DFT results

r2SCAN+rVV10 run on pristine Ru(0001), O atom (bonded to 3 Ru of the surface; one of 2 alike) of reacted O2 (split into 2 × O (on Ru)), adsorbed at an areal density of 0.99/nm² (remark: other products may be lower) finished: shortest bond length O-Ru (to the surface) = 1.97 Å, longest bond length O-Ru (to the surface) = 2.02 Å, height above the adsorbate-free surface's top heavy atom = 1.2 Å